Calculated properties

## InGaZnO4 in the amorphous phase, Zn atom (bonded to 4 O; 3.57 Å from the defect) at an O vacancy holding one H (charge +1; as H on metal; the missing O was bonded to 1 Ga and 2 Zn; nearest metals Zn at 1.8 Å, Zn at 2.6 Å, Ga at 3.5 Å, Zn at 3.6 Å and Zn at 3.6 Å)
HSE06 on r²SCAN geometries results
remark: such values missed their lab check; a learned potential made the glass; includes a lasting rearrangement of the glass; the sign means little, as η is near 1
⁶⁷Zn quadrupole coupling constant (C_Q): -44.7 MHz

## 3R-InSe, interstitial Cl (Cl_{i})
r²SCAN+rVV10 results
minimum Cl–In interatomic distance in charge state +1: 2.50 Å

## the gas-phase reaction Sb(SMe)3 → Sb(SMe)2 + SMe
PBE0-D3(BJ) results
remark: not checked against measurements
BDE_298: 236.3 kJ mol⁻¹
reaction entropy ΔSr (298 K, 1 bar): 162 J/(mol K)

## CF2 on clean monoclinic HfO2(-111), adsorbed without dissociation, 0.76/nm²
RPA+rSE@PBEsol//r²SCAN+rVV10 results
remark: not checked against measurements; at best metastable, as a reacted form is lower in r2SCAN+rVV10
adsorption energy (negative if bound): -1.52 eV